Simulation summary

| Formula | System | Theory | Remark | Result |
|---|---|---|---|---|
| oxygen vacancy (V_O) in the vicinity of the HfO2/Ge(001) interface | 3.5 Å into the amorphous HfO2 from interface 2, the lower (001) face of Ge against HfO2, at a site bonded to 3 Hf, Fermi level at the VBM of Ge, against O2 molecules | hybrid DFT (HSE06) | one site in one model; the defect moves or rebonds away from this site; not checked against measurements | E_form(q = 0) 3.24 eV |
| F_i defect in amorphous In-Ga oxide, cation ratio In:Ga = 1:1 | mean over sites, Fermi level at the conduction band minimum, against ½F2 | HISS | a learned potential made the glass; not checked against measurements | E_form, charge state -1 -3.59 eV |
| SiH3SiHSiH3 adsorbed on (100)-oriented CoSi with Co/Si termination after predeposition of 13.7 Si atoms/nm² | 1.17 nm² cell | optB88-vdW//rev-vdW-DF2 | the same calculation in rev-vdW-DF2 missed its lab check on clean surfaces | formation energy relative to SiH4(g) and H2(g) -1.08 eV; shift in adsorption energy vs. the clean surface (positive if weaker) 1.98 eV |
| CHCHCCHCHCC on the Al-terminated (100) surface of NiAl | - | r2SCAN+rVV10//rev-vdW-DF2 | the same calculation in rev-vdW-DF2 missed its lab check | formation energy relative to CH4(g) and H2(g) 7.98 eV |
| CHOH adsorbed on CH2CHCH2-precovered Ir(211) with 1.8 CH2CHCH2 per nm² | 1.09 nm² cell | RPBE//rev-vdW-DF2 | the same calculation in rev-vdW-DF2 missed its lab check on clean surfaces | formation energy taking CH4(g), H2O(g) and H2(g) as reference states 1.19 eV; shift in adsorption energy vs. the clean surface (positive if weaker) 0.09 eV |
| SiH2CH3 adsorbed on Si-terminated NbSi2(10-12) precovered with 9.1 Cl per nm² | 1.53 nm² cell | RPBE//rev-vdW-DF2 | the same calculation in rev-vdW-DF2 missed its lab check on clean surfaces; the surface itself rearranges; the layer rearranges into a higher form than its reference, and a lower one may exist; the layer has a lower arrangement that the search missed; the search may have missed a lower arrangement of the layer; may include a further rebuilding of the surface | formation energy taking CH4(g), SiH4(g) and H2(g) as reference states 1.20 eV; shift in adsorption energy vs. the clean surface (positive if weaker) 1.28 eV |
| RuO(cymene) adsorbed on Ru(10-11) | cymene: p-cymene | r2SCAN+rVV10//rev-vdW-DF2 | the same calculation in rev-vdW-DF2 missed its lab check; an adsorbate's ring lies on the surface, and has nearly left its metal | formation energy taking Ru(s), CH4(g), H2O(g) and H2(g) as the reference states 7.09 eV |
| interstitial H near SiO2 on the (0001)/(000-1) faces of 4H-SiC, model 3 | 2.3 Å into the 4H-SiC from interface 2, the C face, (000-1), of 4H-SiC against SiO2, bonded to 1 C at charge +1, bonded to 3 Si at charge -1, Fermi level at the VBM of 4H-SiC, against H2 molecules | hybrid DFT (HSE06) | one site in one model; its depth differs with its charge; not checked against measurements | E_form(q = -1) 4.29 eV |